DFT results

Ru self-diffusion along the coincidence interface of Ru(0001) with two sheets of graphene, near-coincidence match of 13:16 surface cells, in-plane rotation 13.9°, misfit accommodated by straining graphene -1% and -1% by r2SCAN+rVV10 (remark: the same calculation in r2SCAN missed its lab check; an idealized interface; not relaxed in its magnetic state) -> sum of migration energy along [21̄1̄0] and any defect formation energy 3.16 eV, sum of migration energy along [011̄0] and any defect formation energy 3.16 eV, minimum activation energy over directions, referenced to bulk diffusion -2.35 eV
Al self-diffusion along the Σ7 (321)[-111] symmetric tilt grain boundary in fcc Al by RPBE (remark: the same calculation in r2SCAN missed its lab check) -> sum of migration energy along [1̄11] and any defect formation energy 0.67 eV, sum of migration energy along [14̄5] and any defect formation energy 0.67 eV, minimum activation energy over directions, referenced to bulk diffusion -0.57 eV
diffusion of S along the Σ9 (221)[11̄0] symmetric tilt grain boundary of fcc Cu by DFT-r2SCAN (remark: this method missed its lab check) -> sum of migration energy along [11̄0] and any defect formation energy 0.66 eV, sum of migration energy along [114̄] and any defect formation energy 0.99 eV, minimum activation energy over directions, referenced to bulk diffusion -0.81 eV, lowest grain-boundary diffusion activation energy relative to bulk, including the segregation energy -1.56 eV
B diffusion in bulk bcc W by RPBE (remark: the same calculation in r2SCAN missed its lab check) -> sum of migration energy and any defect formation energy 1.57 eV